DFT results

Formula; Space group; Functional; Result
CuSe3O9; Cc; DFT-r2SCAN; "Se–O nearest-neighbor distance 1.60 angstrom; Cu–O nearest-neighbor distance 1.91 angstrom"
Ca2Ir4GeP3; P-4m2; DFT-r2SCAN; "Ir–P nearest-neighbor distance 2.31 angstrom; Ir–Ge nearest-neighbor distance 2.41 angstrom; Ca–Ir nearest-neighbor distance 3.11 angstrom"
BaCuAgSn2; I-4m2; DFT-r2SCAN; "Ag–Sn nearest-neighbor distance 2.73 angstrom; Cu–Sn nearest-neighbor distance 2.73 angstrom; Ba–Sn nearest-neighbor distance 3.68 angstrom"
Mg6AgZn5; Cmmm; DFT-r2SCAN; "Mg–Zn nearest-neighbor distance 2.82 angstrom; Mg–Ag nearest-neighbor distance 2.84 angstrom"
LiHgAsCl6; C2; r2SCAN+rVV10; "As–Cl nearest-neighbor distance 2.27 angstrom; Hg–Cl nearest-neighbor distance 2.35 angstrom; Li–Cl nearest-neighbor distance 2.41 angstrom"
La3Pt13B2; P6/mmm; DFT-r2SCAN; "Pt–B nearest-neighbor distance 2.21 angstrom; Pt–Pt nearest-neighbor distance 2.72 angstrom; La–Pt nearest-neighbor distance 3.14 angstrom"
PdGa5; I4/mcm; DFT-r2SCAN; "Pd–Ga nearest-neighbor distance 2.48 angstrom; Ga–Ga nearest-neighbor distance 2.64 angstrom"
Na4Sc3VO8; R-3m; r2SCAN+U; "V–O nearest-neighbor distance 2.08 angstrom; Sc–O nearest-neighbor distance 2.11 angstrom; Na–O nearest-neighbor distance 2.39 angstrom"